First-principles data

1. amorphous InGaZnO4, Ga atom (bonded to 4 O; 2.96 Å from the defect) at an O vacancy (charge 0; the missing O was bonded to 1 In and 2 Ga; nearest metals Ga at 1.9 Å, In at 2.2 Å, Ga at 3.0 Å, In at 3.0 Å and Zn at 3.5 Å): HSE06 on r2SCAN geometries (remark: such values missed their lab check; a learned potential made the glass; includes a lasting rearrangement of the glass) C_Q(⁷¹Ga) -27.5 MHz